Computed values

When Ir on Si's site in 4H-SiC (P63mc) (4H polytype, hexagonal (h) Si site, charge +1, no free-carrier scattering, averaged over directions) is calculated with r²SCAN + T-matrix and Boltzmann transport (remark: this method missed its lab check on dopants that give free carriers; the defect's scattering is probably a little low), the critical defect density nc for a 10% loss of lattice thermal conductivity (LTC) at 300 K is 1.2e+18 per cm³ and the critical defect density nc for a 50% loss of lattice thermal conductivity (LTC) at 300 K is 3.4e+19 per cm³.